Calculated properties

Calculations on a NbSb2 (10-1)/Bi2MgO6 (101) stack with r2SCAN+rVV10 (remark: this method failed a lab check: work of separation) yield a separation work of 2.97 J/m2.

With r2SCAN+rVV10 with HSE06 band edges, we obtain for the SrO2 (001)/Ba2PbO4 (001) interface a band offset VBM(SrO2) − VBM(Ba2PbO4) of -0.48 eV and a band offset CBM(SrO2) − CBM(Ba2PbO4) of 1.81 eV.

Calculations on crystalline Os on amorphous Al2O3 with 7 O/nm² between them with r2SCAN (remark: a learned potential made the glass; this method failed its lab check) yield a Φ_m,eff of 6.119 eV.

With r2SCAN+rVV10 with HSE06 band edges, we obtain for the Y2MoO6 (100)/CdCN2 (01-12) interface a band offset VBM(Y2MoO6) − VBM(CdCN2) of -0.33 eV and a band offset CBM(Y2MoO6) − CBM(CdCN2) of -0.59 eV.

With r2SCAN with HSE06 band edges, we obtain for the Hf5Sn3/AlSb (001) interface (remark: this method failed its lab check) an electron barrier height of 0.99 eV and a hole barrier height of 0.58 eV.

With r2SCAN, we obtain for crystalline MoZrC2 on amorphous HfO2 with 2 O/nm² between them (remark: a learned potential made the glass) a vacuum work function of the separated metal slab of 4.609 eV and an unrelaxed work of adhesion of 3.275 J/m2.

Calculations on Rh (111)/Al2O3 (100) (β-gallia structure) with r2SCAN+rVV10 with HSE06 band edges yield an electron barrier height of 3.08 eV.

With r2SCAN with HSE06 band edges, we obtain for a-HfO2 with a Co3Ta overlayer (remark: a learned potential made the glass; doubtful) a hole barrier height of 3.842 eV.

With r2SCAN+rVV10, we obtain for the ZnPSe3 bilayer an out-of-plane interlayer force constant per unit area of 47.5 GPa/nm, an in-plane interlayer spring constant per unit area (k_∥) of 9.3 GPa/nm and an interlayer gap between outermost atomic planes of 2.625 Å.

With r2SCAN+rVV10, we obtain for a TiSi2 (001) (Fddd)/CaMg2N2 (0001) stack a shortest interatomic distance across the interface of 1.91 Å and an interface dipole barrier of 1.83 eV.

Calculations on the Pt2Ge/InP (110) interface with r2SCAN yield a specific interfacial energy of 0.34 J/m2.

Calculations on the Ca/ZnS (001) interface with r2SCAN yield a specific interfacial energy of -5.17 J/m2.

With r2SCAN+rVV10, we obtain for an YSe (100)/NbRh3 (100) stack a separation work of 2.77 J/m2, a shortest interatomic distance across the interface of 2.89 Å and a CPD of -1.44 eV.

With r2SCAN+rVV10, we obtain for a MoN (10-10)/MgO (100) stack (remark: this method failed a lab check: work of separation) a separation work of 1.77 J/m2.

With r2SCAN+rVV10, we obtain for W (110)/B-terminated ZrB2 (0001) (aluminium diboride type) an ideal work of separation (W_sep) of 6.12 J/m2, a W_adh (upper limit 2 × metal surface energy) of 6.12 J/m2, a contact angle θ of 56 deg and a vertical distance across the interface of 1.84 Å.

Calculations on CaHf0.5Ge0.5O3/NaTaO3 on CaHf0.5Ge0.5O3(001) with a dielectric-dependent hybrid + spin-orbit coupling (remark: this method failed a lab check: barrier for electrons) yield a band offset CBM(NaTaO3) − CBM(CaHf0.5Ge0.5O3) of -2.458 eV.

Calculations on a-ZrO2 with a crystalline TaWN2 overlayer, with 2 interfacial O atoms per nm² with r2SCAN with HSE06 band edges (remark: a learned potential made the glass; doubtful) yield a hole barrier height of 3.331 eV.

With r2SCAN+rVV10 with HSE06 band edges, we obtain for P21/m HfS3(001) on P-3m1 CaCd2P2(0001) a band offset VBM(HfS3) − VBM(CaCd2P2) of -1.89 eV and a band offset CBM(HfS3) − CBM(CaCd2P2) of -1.57 eV.

Calculations on TiRu on AlSb(001) with r2SCAN with HSE06 band edges (remark: this method failed its lab check) yield an electron barrier height of 1.02 eV and a hole barrier height of 0.55 eV.

With r2SCAN with HSE06 band edges, we obtain for the TaPt3/Si (111) interface (remark: this method failed its lab check) an electron barrier height of 0.67 eV and a hole barrier height of 0.45 eV.

With r2SCAN+rVV10 with HSE06 band edges, we obtain for a Ra (111) contact on Ag3PS4 (010) (remark: this method failed a lab check: a barrier's change between two metals on one substrate) an electron barrier height of 0.44 eV and a hole barrier height of 1.85 eV.

With r2SCAN with HSE06 band edges, we obtain for the HfSi/Si (001) interface, with Y segregation (remark: this method failed its lab check) an electron barrier height of 0.37 eV and a hole barrier height of 0.75 eV.

With r2SCAN+rVV10, we obtain for a NiGe (011)/hexagonal CdS (10-10) stack (remark: this method failed a lab check: work of separation) a separation work of 0.82 J/m2.

With r2SCAN with HSE06 band edges, we obtain for the SrSi/ZnO (0001) interface (remark: this method failed its lab check) an electron barrier height of -1.26 eV and a hole barrier height of 3.76 eV.